We ran rev-vdW-DF2 on the reaction NiCp(NO)* → Ni(Cp)* + NO* on Ni/Si-terminated NiSi(111) precovered with 7.8 Ni per nm² (1.16 nm² cell) and found that its Ni-N bond length in the transition state (breaking bond) is 3.16 Å, its imaginary frequency of the transition state (magnitude, rigid slab) is 44 cm-1, its net QTAIM charge on the adsorbate in the transition state is -0.80 e and its change in forward activation energy on including zero-point energy is -0.04 eV.

When the reaction NiCp(NO)* → Ni(Cp)* + NO* on Ni-terminated δ-Ni2Si(100) (axes b < a < c) precovered with 13.4 Si per nm² (1.05 nm² cell) is calculated with rev-vdW-DF2, the Ni-N bond length in the transition state (breaking bond) is 2.41 Å, the imaginary frequency of the transition state (magnitude, rigid slab) is 136 cm-1, the net QTAIM charge on the adsorbate in the transition state is -2.28 e and the change in forward activation energy on including zero-point energy is -0.04 eV.